Calculated properties

r2SCAN with spin–orbit coupling gives MnCuAu2 in Pmmn a magnetic anisotropy energy density of 1.04 MJ/m³, an E_MCA of 0.40 meV per magnetic atom, an anisotropy field Ba of 3.2 T, a κ (magnetic hardness) of 1.38, a theoretical limit of the magnetic energy product (BH)_max of 136 kJ/m³ and a spin magnetization of 0.83 T.